Calculated properties

formula & space group & method & volume-normalized absorption cross section of a small nanosphere in water (400–700 nm) [μm²/μm³] & volume-normalized absorption cross section of a small nanosphere in water (700–1350 nm) [μm²/μm³] \\
\hline
Ba3ScSb2O9 & P-3m1 & DFT (r2SCAN) & 4.5 & 3.3 \\
Co2Mn & Cmcm & DFT (r2SCAN) & 13 & 5.6 \\
Ni10Si2Tb & P4/nmm & DFT (r2SCAN) & 15 & 4.5 \\
AlCr4Mn5 & P4/mmm & DFT (r2SCAN) & 12 & 8.0 \\
Ge2Ni8Zn & Immm & DFT (r2SCAN) & 22 & 3.8 \\
Ca2GePd4Si3 & P-4m2 & DFT (r2SCAN) & 37 & 3.5 \\
Al5MnZr & P4/mmm & DFT (r2SCAN) & 15 & 4.2 \\
La4Pd2Sn5 & C2/m & DFT (r2SCAN) & 17 & 5.3 \\
ordered VW0.25Mo0.75 & Pmmm & DFT (r2SCAN) & 10 & 4.2 \\
BiS2Zr & R-3m & DFT (r2SCAN) & 25 & 9.7 \\
Al4La3Pd2 & C2/m & DFT (r2SCAN) & 18 & 4.9 \\
Hf2NiZn & P4/mmm & DFT (r2SCAN) & 15 & 5.9 \\
Pd2PtSr4 & R-3m & DFT (r2SCAN) & 26 & 9.5 \\
Pd15Cu4Au & P4/mmm & DFT (r2SCAN) & 17 & 3.5 \\
CuSb3Ti5 & P63/mcm & DFT (r2SCAN) & 17 & 5.5 \\
Se4SrZr2 & Cmcm & r2SCAN+rVV10 & 11 & 9.6 \\
Al3Dy & Pm-3m & DFT (r2SCAN) & 8.8 & 5.6 \\
Ag3PdTi8 & P4/mmm & DFT (r2SCAN) & 14 & 3.8 \\
Co4Pt5 & I4/mmm & DFT (r2SCAN) & 12 & 2.5 \\
Ag5Sc6Zn & Immm & DFT (r2SCAN) & 26 & 11 \\
Ga3La2PPt4 & P-4m2 & DFT (r2SCAN) & 22 & 5.8 \\
La6N5F & C2/m & DFT (r2SCAN) & 6.9 & 30 \\
Ca4Sb2N & I4/mmm & r2SCAN+rVV10 & 1.8 & 19 \\
IrPY & P213 & DFT (r2SCAN) & 13 & 4.6 \\